DFT results

Crystal; Space group; Functional; Result
Ba₂Au₄Ge₅; No. 69; r2SCAN; "mean Bader basin volume (Ba) 26.5 Å³; mean Bader basin volume (Au) 24.5 Å³; mean Bader basin volume (Ge) 20.9 Å³"
CaPdSi; No. 14; r2SCAN; "mean Bader basin volume (Ca) 13.6 Å³; mean Bader basin volume (Pd) 24.6 Å³; mean Bader basin volume (Si) 20.6 Å³"
CaNiGe₃; No. 107; r2SCAN; "mean Bader basin volume (Ca) 13.7 Å³; mean Bader basin volume (Ni) 15.4 Å³; mean Bader basin volume (Ge) 20.4 Å³"
ilmenite-type TiSnO3; R-3; r2SCAN+rVV10; "mean Bader basin volume (Ti) 6.7 Å³; mean Bader basin volume (Sn) 26.3 Å³; mean Bader basin volume (O) 14.0 Å³"
WIr3Ga2; P4/mmm; r2SCAN; "mean Bader basin volume (W) 13.0 Å³; mean Bader basin volume (Ir) 17.4 Å³; mean Bader basin volume (Ga) 9.9 Å³"
YbCrTeO6; P-31c; r2SCAN+U; "mean Bader basin volume (Yb) 12.7 Å³; mean Bader basin volume (Cr) 7.6 Å³; mean Bader basin volume (Te) 8.4 Å³; mean Bader basin volume (O) 13.2 Å³"
Ca₃SbP; No. 14; r2SCAN+rVV10; "mean Bader basin volume (Ca) 15.5 Å³; mean Bader basin volume (Sb) 55.9 Å³; mean Bader basin volume (P) 37.6 Å³"
Hf₈Rh₃Ag; No. 123; r2SCAN; "mean Bader basin volume (Hf) 17.2 Å³; mean Bader basin volume (Rh) 22.0 Å³; mean Bader basin volume (Ag) 23.2 Å³"
NiPt₉Ga₂; No. 123; r2SCAN; "mean Bader basin volume (Ni) 9.9 Å³; mean Bader basin volume (Pt) 16.3 Å³; mean Bader basin volume (Ga) 10.2 Å³"
HfGa₂Ge; No. 139; r2SCAN; "mean Bader basin volume (Hf) 14.6 Å³; mean Bader basin volume (Ga) 17.0 Å³; mean Bader basin volume (Ge) 19.6 Å³"
Ca2Au9Zn2Sn; C222; r2SCAN; "mean Bader basin volume (Ca) 13.3 Å³; mean Bader basin volume (Au) 22.2 Å³; mean Bader basin volume (Zn) 12.8 Å³; mean Bader basin volume (Sn) 17.5 Å³"
KSb₃O₅; No. 14; r2SCAN; "mean Bader basin volume (K) 20.7 Å³; mean Bader basin volume (Sb) 23.3 Å³; mean Bader basin volume (O) 16.2 Å³"